We ran r2SCAN+rVV10 on Cd1 I2 O2 Pb2 (C2/m) and found that its mean atomic volume is 25.4 Å3/atom.